Calculated properties

crystal & symmetry & system & method & result \\
\hline
Hf4ZrSe10 & P-3m1, trigonal & biaxial ε∥ = +2.4%, (0001) plane & optB88-vdW & mh* (harmonic average over directions) 0.421 m_e \\
MgZnSe2 & Pmc2_1, orthorhombic & - & LDA & mh* (harmonic average over directions) 0.378 m_e; shear modulus (VRH average) 19.01 GPa; Young's modulus (Voigt–Reuss–Hill average) 51.53 GPa; isotropic Poisson ratio (VRH) 0.355; longitudinal sound velocity vl (polycrystalline) 4.451 km/s \\